| Formula | Case | Theory | Remark | Intrinsic coercive field from the path's steepest slope (forward) [MV/cm] | Intrinsic coercive field from the path's steepest slope (backward) [MV/cm] |
|---|---|---|---|---|---|
| Ca,Mo-codoped polar orthorhombic ZrO₂ (Pca2₁) with 6.25% Ca and 6.25% Mo on the cation sites | stress-free, one quasi-random Zr28Ca2Mo2O64 cell, uniform polarization reversal through the tetragonal structure | DFT-r2SCAN | the same calculation in r2SCAN+rVV10 missed its lab check; probably an upper bound; real films switch at far lower fields | 8.0 | 9.5 |
| wz-AlN:Ca,Ge with 25% Ca and 25% Ge as percentages of all cation sites | stress-free, one quasi-random Al24Ca12Ge12N48 cell, uniform polarization reversal through the layered hexagonal structure | DFT (LDA) | the same calculation in r2SCAN+rVV10 missed its lab check; real films switch at far lower fields | 30.6 | 28.3 |
| polar orthorhombic (Pca21) Hf₀.₅Zr₀.₅O₂ with Lu on 6.25% of the cation sites and compensating vacancies on 1.56% of the O sites | (001) film at 0% biaxial strain, one quasi-random Hf15Zr15Lu2O63 cell, uniform polarization reversal with the polar and spacer layers swapping roles | DFT-PBEsol | the same calculation in r2SCAN+rVV10 missed its lab check; real films switch at far lower fields | 10.8 | 8.7 |
| Ti-substituted Pca2₁ Hf₀.₂₅Zr₀.₇₅O₂, 3.12% of cation sites | stress-free, one quasi-random Zr24Hf7TiO64 cell, uniform polarization reversal with the polar and spacer layers swapping roles | DFT-PBEsol | the same calculation in r2SCAN+rVV10 missed its lab check; another path to the same state is lower; real films switch at far lower fields | 15.3 | 15.4 |
| wz-AlN:Ca,Hf with 8.33% Ca and 8.33% Hf as percentages of all cation sites | (0001) film at -3% biaxial strain, one quasi-random Al40Ca4Hf4N48 cell, uniform polarization reversal through the layered hexagonal structure | r2SCAN+rVV10 | this method missed its lab check; real films switch at far lower fields | 49.2 | 46.1 |
| wz-GaN:Be,Sn with 12.5% Be and 12.5% Sn as percentages of all cation sites | stress-free, one quasi-random Ga36Be6Sn6N48 cell, uniform polarization reversal through the layered hexagonal structure | DFT-PBEsol | the same calculation in r2SCAN+rVV10 missed its lab check; real films switch at far lower fields | 31.5 | 31.6 |
| polar orthorhombic (Pca21) HfO₂ with Y on 12.5% of the cation sites and compensating vacancies on 3.12% of the O sites | (001) film at -2% biaxial strain, one quasi-random Hf28Y4O62 cell, uniform polarization reversal with the polar and spacer layers swapping roles | DFT-r2SCAN | the same calculation in r2SCAN+rVV10 missed its lab check; includes an atom's hop to another site; real films switch at far lower fields | 10.2 | 4.4 |
| wz-GaN:Zn,Ge with 12.5% Zn and 12.5% Ge as percentages of all cation sites | stress-free, one quasi-random Ga36Zn6Ge6N48 cell, uniform polarization reversal through the layered hexagonal structure | r2SCAN+rVV10 | this method missed its lab check; real films switch at far lower fields | 39.8 | 39.4 |